With GGA-PBEsol, we obtain for La1 Pd4 Sn2 in No. 136 (remark: without LO-TO splitting) a highest zone-center phonon frequency of 213 cm-1.